| Crystal | Space group | Case | Theory | Remark | Substitution energy E_sub [eV] |
|---|---|---|---|---|---|
| AlAs6Ga2In3 | Pmm2 | Si_Ga defect, site fraction 1/4 | optB86b-vdW | doubtful: it includes the strain energy of another functional's geometry | 1.11 |
| tetragonal barium tungstate | - | Cu_W defect, site fraction 1/4 | r2SCAN+rVV10 | doubtful: it includes the strain energy of another functional's geometry | 13.03 |
| CdHgTe2 | P3m1 | Sb_Hg defect, site fraction 1/9 | SevenNet-l3i5 (machine-learned potential) | - | 0.83 |
| Zn2GeO4 | R-3 | In substituting for Zn (site 1 of 2), 1 in 12 | HSE | doubtful: it includes the strain energy of another functional's geometry | 1.92 |
| LaP2Rh2 | Cmme | Hf_La defect, site fraction 1/6 | r2SCAN+SOC | - | 2.10 |
| SrLa2Ag | P4mm | Na substituting for Sr, 1 in 8 | PET-OMAD-S (machine-learned potential) | doubtful: it relaxed to a cell whose proportions differ from the given one's by over 8% | 0.39 |
| Ga2AlP2As | P3m1 | S substituting for P (site 3 of 4), 1 in 12 | GGA-PBEsol | - | 0.48 |
| AlFeRu2 | R-3m | Ir_Ru defect, site fraction 1/16 | MS-B86bl | doubtful: it includes the strain energy of another functional's geometry | -0.46 |
| CrPtPd6 | P4/mmm | Ag substituting for Pt, 1 in 4 | r²SCAN | - | 0.03 |
| lithium platinate | C2/m | Pb_Li defect (site 1 of 3), site fraction 1/12 | PET-MAD-S 1.6 (machine-learned potential) | - | 3.94 |
| tungsten monoboride | C2/c | Cd_W defect, site fraction 1/14 | r²SCAN | - | 3.64 |
| MgPd5Te | P4/mmm | Cl_Te defect, site fraction 1/4 | HSE | - | 2.18 |
| Au3LiNa2 | P6_3/mmc | Ag_Na defect, site fraction 1/12 | HSE | - | 0.54 |
| Ta4SiSe8 | F-43m | Bi substituting for Si, 1 in 4 | r2SCAN+SOC | doubtful: it includes the strain energy of another functional's geometry | -0.39 |
| AgLaYZn | F-43m | Ni_Ag defect, site fraction 1/8 | DFT-LDA | doubtful: it includes the strain energy of another functional's geometry | 0.22 |
| δ-Sb2Te | - | Fe_Sb defect (site 2 of 3), site fraction 1/24 | MACE-MPA-0 (machine-learned potential) | doubtful: it includes the strain energy of another functional's geometry | 0.89 |